Computed values

Calculations on the Cu adatom on Al-terminated θ-CuAl2(211) (lowest-energy termination, no surface reconstruction) with PBEsol + transition-state theory with r²SCAN vibrations (remark: the same calculation in r2SCAN missed its lab check on pure metals' adatoms; a lower path may exist; this ideal face wouldn't be stable in equilibrium) yield a base-10 logarithm of the defect diffusion coefficient (cm²/s) parallel to [-111] at 300 °C of -9.6.